Simulation summary

DFT-PBEsol predicts that CoFe3PdNi3 [Imm2, No. 44] has a volume per atom of 11 Å3/atom.
DFT-PBEsol gives NaLiGeTeO6 [R3, No. 146] ((0001) biaxial strain, ε = +2%) a strain-induced change in total energy of 8.681 meV atom⁻¹ and an average in-plane stress (tensile positive) of 6.097 GPa.